Computed values

| formula | symmetry | functional | result |
|---|---|---|---|
| Mg4Ni | I4/m | r2SCAN | minimum magnesium–nickel bond distance d_min 2.65 Å |
| Cu1 Ga1 Pd1 Ti1 | F-43m, no. 216 | r2SCAN | minimum palladium–gallium bond distance d_min 2.64 Å; minimum titanium–copper bond distance d_min 2.64 Å; minimum titanium–palladium bond distance d_min 2.64 Å |
| CsCl-type DySb | - | r2SCAN+rVV10 | unscreened plasma energy of the conduction electrons 4.01 eV; lowest plasmon energy ħω_pl 15.40 eV; absorptance averaged over the solar spectrum in the opaque limit 48 %; T_vis of a 10 nm film 38 %; absorptive part ε2 of the interband dielectric function averaged from 800 to 2500 nm 24 |
| Mn2 Ta1 Te3 | P2_1/m, no. 11 | r2SCAN+rVV10 | volume per atom 25.4 Å3/atom |
| Co1 Mg30 O32 Y1 | P4/mmm, no. 123 | HSE06 | magnitude of the largest Co magnetic moment within atomic spheres 1.87 μ_B |
| CaZn2Al3 | P6/mmm | r2SCAN | incompressibility 69 GPa |
| In1 Nb3 | P4/mmm, no. 123 | r2SCAN | average QTAIM atomic volume of Nb 17.8 Å3; average QTAIM atomic volume of In 21.9 Å3 |
| In2 O7 Pt2 | Fd-3m, no. 227 | r2SCAN | O 2p orbital occupancy per atom 4.9; occupied O 2p band center relative to the valence band maximum -3.48 eV |